crystal; system; theory; remark; result
F-terminated α-cristobalite SiO2(101) (4.9 F/nm²); "N atom (in C6H18N3Zr; bonded to 2 C and Zr; one of 2 alike) of reacted Zr(NMe2)4 (split into C6H18FN3Zr (with F from the slab, on O and Si) and C2H6N (on Si)), surface coverage 0.61 nm⁻²"; PBEsol ΔSCF on r2SCAN+rVV10 geometries; "not checked against measurements; other products may be lower"; change in N 1s binding energy from that of N bonded to 2 C and Zr in tetrakis(dimethylamino)zirconium vapour 1.25 eV
a-Ga-Zn-O (cation ratio Ga:Zn = 2:1); "Ga atom (neighbours O at 1.78, 1.87, 1.94 and 1.95 Å; nearest metal Ga at 2.84 Å; 3.63 Å from the defect) at an O vacancy (charge +2; the missing O was bonded to 3 Ga; nearest metals Ga at 2.3 Å, Ga at 2.4 Å, Ga at 2.7 Å, Zn at 2.9 Å and Ga at 3.1 Å)"; r2SCAN ΔSCF; "not checked against measurements; a learned potential made the glass; includes a lasting rearrangement of the glass; without the cell's charged background, about 0.2 eV higher per unit of positive charge"; Ga 2p BE shift vs. mean Ga BE of the defect-free film 1.08 eV
a-InGaZnO (In:Ga:Zn = 2:1:3); "Ga atom (with a share of the trapped electrons; neighbours O at 1.91, 1.92 and 1.99 Å; nearest metal Zn at 2.59 Å; 1.39 Å from the defect) at an O vacancy (charge 0; the missing O was bonded to 1 Ga and 2 Zn; nearest metals Ga at 1.4 Å, Zn at 1.5 Å, Zn at 2.1 Å, Zn at 3.1 Å and In at 3.5 Å)"; LAK on r2SCAN geometries; "such values missed their lab check; a learned potential made the glass"; "nuclear quadrupole coupling constant C_Q of ⁷¹Ga -24.2 MHz; ηQ 0.66"
aqueous-phase silicon–nitrogen bond hydrolysis assisted by H2SO4 in silicon nitride modeled as the Si(NH2)3-N(SiH3)2 cluster; reactants plus 3 explicit H2O, preformed etchant complex conc. 1 M, associative mechanism; ωB97M-V/SMD//B3LYP-D4; "this method missed its lab check; probably overstates the barrier, as another protonated group would leave first; a lower path may exist; ωB97M-V's Si-N barriers are far below those from measured etch rates"; "electronic part (gas phase) of the Gibbs activation barrier at 25 °C 129.4 kJ/mol; solvation contribution to the Gibbs free energy of activation (implicit solvent, 25 °C) -27.9 kJ/mol; zero-point energy contribution to the Gibbs free energy of activation at 25 °C -15.6 kJ/mol; ΔH_therm contribution to ΔG‡(25 °C) 0.5 kJ/mol; entropic barrier −TΔS‡ at 25 °C -3.2 kJ/mol"
InGaZnO4 (R3m) containing 1.4×10²¹ cm⁻³ of Tl_Zn defects (11.1% of Zn sites); gallium and zinc occupying different crystal layers, neutral dopant superlattice, r2SCAN cell parameters of the undoped host, SOC excluded; TASK on r2SCAN geometries; "not checked against measurements; its carriers are neither clearly free nor bound"; "mean energy of the majority-spin Tl s level in the conduction band (above the valence band edge) 2.90 eV; bottom of the majority-spin Tl s level in the conduction band (above the valence band edge) 2.70 eV; top of the majority-spin Tl s level in the conduction band (above the valence band edge) 3.03 eV; filling of the majority-spin Tl s level in the conduction band 89 %; share on Tl of the majority-spin Tl s level in the conduction band 35 %"
dissociation of adsorbed H2 into 2 adsorbed H on Al-terminated Al3Ta(110) precovered with Ta at 15.8 atoms/nm²; 1.4 nm² surface supercell; r2SCAN+rVV10//rev-vdW-DF2; "not checked against measurements; an adsorbed state may be short-lived; it may split as it lands"; ΔrE for separately adsorbed species -2.07 eV
aniline adsorbed on a free monolayer of MoSe2; molecular adsorption, coverage 0.66 nm⁻²; r2SCAN+rVV10; -; min. nonbonded d(C···Se), C in adsorbate, Se in surface 3.47 angstrom
amorphous In-Ga-Zn oxide (In:Ga:Zn = 3:2:1); "O atom (bonded to 2 In and 1 Ga; 2.67 Å from the defect) at an O vacancy with two H 2.1 and 4.1 Å away (charge +2; as one H on metal and a hydroxyl; the missing O was bonded to 1 In and 2 Ga; the metals nearest to the vacant site are Ga at 2.4 Å, In at 2.5 Å, Ga at 2.6 Å, In at 3.2 Å and In at 3.3 Å)"; r2SCAN meta-GGA; "such values missed their lab check; a learned potential made the glass"; "nuclear quadrupole coupling constant C_Q of ¹⁷O 5.68 MHz; ηQ 0.57"